Computed values

Formula  System  Theory  Remark  Result
α-SiO2 (cristobalite) (101) functionalized with 4.9 NH2 groups per nm²  etch step (*O)2SiF2 + HF(g) + NH3(g) → (*O)SiF3 + *OH + NH3(g) (HF breaking the Si-O back bond, with NH3 as the proton's relay; once the site has reacted with 1 HF), simulation cell of 1.63 nm²  rev-vdW-DF2//r2SCAN+rVV10  not checked against measurements; the surface is metastable, as it has a lower form  energy change on co-adsorbing the two unreacted molecules (negative means bound) -1.19 eV; reaction energy ΔE at the most favourable site found (isolated reactants to isolated products) -0.44 eV
(0001) face of β-Si3N4 bearing 6.0 NH2 and 6.0 NH per 100 Å²  reaction N-Ta(NtBu)(NEt2)2* + N2H4 → N-Ta(NtBu)(NEt2)(NHNH2)* + HNEt2 (co-reactant's ligand exchange; following N-H* + Ta(NtBu)(NEt2)3 → N-Ta(NtBu)(NEt2)2* + HNEt2; the grafted Ta is bonded to one NH of the surface), in-plane supercell area of 1.50 nm²  RPBE//r2SCAN+rVV10  not checked against measurements; includes a rearrangement after desorption  desorption energy E_des of the gaseous product -1.75 eV
amorphous oxide of In and Zn in the atomic ratio 5:1  In atom (bonded to 6 O at 2.11 to 2.54 Å), quenched, defect-free, sample ID 5  HSE06 on r2SCAN geometries  such values missed their lab check, which had only other elements; a learned potential made the glass  C_Q(¹¹⁵In) -268 MHz
hydroxylated monoclinic HfO2(-111), with 2.3 terminal OH and 2.3 bridging OH per nm²  band of the Hf-O stretch of OH bonded to two Hf (the lower in wavenumber of 2 such; one mode per cell) at the reacting site before the step O-HfCl3* + H2O → O-HfCl2(OH)* + HCl (earlier: HfCl4 binds at O-H and loses Cl as HCl), 1.3 nm² cell  GGA-PBEsol  not checked against measurements; less sure, as it couples to atoms that were held; rough, from few k-points  IR intensity per cell summed over both in-plane directions 130 km/mol